Calculated properties

CuF$_{5}$Rb [No. 123] / r2SCAN / quadrupole coupling size (Cu): 33.3 MHz / highest NQR line (Cu): 16.7 MHz